Ag2TiF7 (P21, monoclinic) / r2SCAN+U / energy by which FM order is favored over the best competing order -46 meV per magnetic atom
Mn4O7 (P-1, triclinic) / r2SCAN+U / energy by which FM order is favored over the best competing order 12 meV per magnetic atom